| Crystal | Space group | System | Functional | Remark | Result | experimental value |
|---|---|---|---|---|---|---|
| Ba6Pd2Ag | P-31m | - | r2SCAN | - | average volume per atom 47.1 Å3/atom | - |
| C40 TaGe<sub>2</sub> | - | - | r2SCAN, quasi-harmonic to first order | - | α<sub>V</sub>/3 at 300 K (r2SCAN) 9.3 ppm/K; r²SCAN mean coefficient of linear thermal expansion (CLTE) between 300 and 1000 K 9.7 ppm/K; r2SCAN-calculated mean Grüneisen constant at 300 K 1.81; α<sub>V</sub> B<sub>T</sub> (300 K, r²SCAN) 4.45 MPa/K | - |
| IrGaSrO<sub>6</sub> | P312, no. 149 | - | HSE06 | - | calculated minimum direct band gap 0.82 eV | - |
| GaCd<sub>2</sub>AgSe<sub>2</sub>S<sub>2</sub> | Cm, no. 8 | - | HSE06 | - | calculated bandgap 0.98 eV | - |
| Bi<sub>2</sub>BaNa<sub>4</sub> | R-3m, no. 166 | - | r2SCAN+rVV10 | - | shear modulus G 16 GPa; Young's modulus E 38 GPa | - |
| W<sub>8</sub>VBa<sub>7</sub>O<sub>32</sub>(10-1) surface | P1, no. 1 | - | r2SCAN | - | specific surface energy 0.50 J/m² | - |
| Th3P4-type U<sub>3</sub>As<sub>4</sub> | I-43d, no. 220 | - | r2SCAN+rVV10 | - | E<sub>f</sub> -1.05 eV atom⁻¹ | formation enthalpy -720 kJ/mol (298.15 K) |
| MgCs<sub>4</sub>F<sub>6</sub> | R-3c, no. 167 | - | r2SCAN+rVV10 | - | mass per unit volume 4.71 g/cm³; decomposition energy ΔE<sub>d</sub> (compound minus competing phases) 19 meV atom⁻¹; energy of cohesion 4.14 eV atom⁻¹ | - |
| cubic perovskite CaCsF<sub>3</sub> | Pm-3m, no. 221 | - | HSE06 | - | calculated bandgap 9.35 eV | - |
| TaCu<sub>2</sub>AgSe<sub>4</sub> | P-42m, no. 111 | - | r2SCAN | - | E<sub>f</sub> -0.57 eV atom⁻¹ | - |
| HfLa<sub>2</sub>Se<sub>5</sub> | Pnma, no. 62 | - | r2SCAN | - | average volume per atom 25.0 Å3/atom | - |
| Pd<sub>5</sub>Te | C2/m, no. 12 | - | r2SCAN | - | mass per unit volume 11.25 g/cm³; decomposition energy ΔE<sub>d</sub> (compound minus competing phases) -16 meV atom⁻¹; energy of cohesion 4.00 eV atom⁻¹; DOS at the Fermi level 0.52 per eV per atom | - |
| Ta2WRu | Fm-3m | - | r2SCAN | - | mass per unit volume 16.56 g/cm³; decomposition energy ΔE<sub>d</sub> (compound minus competing phases) -17 meV atom⁻¹; energy of cohesion 7.87 eV atom⁻¹; DOS at the Fermi level 0.25 per eV per atom | - |
| CaSb<sub>4</sub>Te<sub>7</sub> | P-3m1, no. 164 | - | HSE06 | - | calculated bandgap 0.61 eV | - |
| Nb2N3 | Pnma | - | revTPSS | - | calculated bandgap 0.00 eV | - |
| LiGe<sub>2</sub>N<sub>3</sub> | Cmc2<sub>1</sub>, no. 36 | - | r2SCAN+rVV10 | - | average volume per atom 11.0 Å3/atom | - |
| Pt<sub>4</sub>Sr<sub>2</sub>P<sub>3</sub> | I-4m2, no. 119 | - | r2SCAN | - | bulk modulus B 128 GPa | - |
| Y<sub>4</sub>Ba<sub>3</sub>O<sub>9</sub> | R3, no. 146 | - | HSE06 | - | total magnetic moment per atom 0.00 μB/atom | - |
| Zn<sub>16</sub>Si<sub>16</sub>Sb<sub>31</sub>N(001) surface | C2, no. 5 | - | r2SCAN | - | specific surface energy 0.62 J/m² | - |
| BiMg4Al3Cr4S16 | P2/m | - | r2SCAN | - | average volume per atom 19.6 Å3/atom | - |
| ordered Mg<sub>0.75</sub>Cd<sub>0.25</sub>Te | P-43m, no. 215 | - | r2SCAN+rVV10 | - | bulk modulus B 40 GPa | - |
| PtSi<sub>64</sub>(02-21) surface | R-3m, no. 166 | - | r2SCAN | - | specific surface energy 1.48 J/m² | - |
| InY<sub>2</sub>Ge<sub>2</sub>(201) surface | P4/mbm, no. 127 | - | r2SCAN | - | work function 3.85 eV | - |
| HfBiSrKO<sub>6</sub> | F-43m, no. 216 | - | DD-RSH-CAM with spin-orbit coupling | - | calculated bandgap 4.59 eV | - |
| Zr<sub>3</sub>SiO | Cmcm, no. 63 | - | PBEsol | - | E<sub>f</sub> -1.62 eV atom⁻¹ | - |
| NdCrO3 | Pnma | (121) surface | r2SCAN | 4f levels left out | EA (semi-local DFT) 2.81 eV; VBM depth below vacuum (semi-local functional) 5.29 eV | - |
| Pt<sub>2</sub>V<sub>4</sub>CN(10-12) surface | P-3m1, no. 164 | - | r2SCAN | - | specific surface energy 2.26 J/m² | - |
| Zn<sub>5</sub>Cu<sub>6</sub>Ge | P2/m, no. 10 | - | r2SCAN+rVV10 | - | bulk modulus B 136 GPa | - |
| NbS3-HP | P21/m | - | r2SCAN+D4 | - | exfoliation energy 19.1 meV/Å²; exfoliation energy without dispersion correction 5.54 meV/Å² | - |
| Ag<sub>6</sub>CaSi<sub>2</sub>(112) surface | P4/mmm, no. 123 | - | RPBE | - | adsorption energy of atomic hydrogen at the GGA-RPBE level -0.33 eV; E<sub>ads</sub> of CO (RPBE) -0.39 eV; E<sub>ads</sub>(H) − E<sub>ads</sub>(CO) (RPBE) 0.07 eV | - |
| AlNi<sub>6</sub>V | Fm-3m, no. 225 | - | r2SCAN+rVV10 | the magnetic order is undecided | largest local moment 0.27 μ_B; saturation magnetic polarisation J<sub>s</sub> 0.02 T; spin polarization ratio at the Fermi energy (absolute value) 50 %; E(lowest non-FM order) − E(FM) 1 meV per magnetic atom | - |
| LiCl(10-10) surface | P6<sub>3</sub>mc, no. 186 | - | r2SCAN+rVV10 | - | EA (semi-local DFT) 1.13 eV; VBM depth below vacuum (semi-local functional) 7.92 eV | - |